SrZn$_2$GeSi in I4mm, No. 107 | LDA | DOS near E$_F$ (about ±0.2 eV) 0.217 states/eV per atom
SiGe$_5$O$_{12}$ in P1, No. 1 | LDA (remark: doubtful: it includes the strain energy of another functional's geometry) | ΔH$_f$ -2.1 eV per atom
NbMo$_3$ in P4/mmm, No. 123 | r²SCAN+rVV10 | calculated E$_g$ 0.0 eV
ScRhIr$_2$ in P4/mmm, No. 123 | PBEsol | DOS near E$_F$ (about ±0.2 eV) 0.971 states/eV per atom | mean carrier speed at the Fermi energy 4.126 10⁵ m/s | Hill shear modulus 122.2 GPa | VRH Young's modulus 315.5 GPa | c$_{11}$ 356.0 GPa | c$_{12}$ 207.3 GPa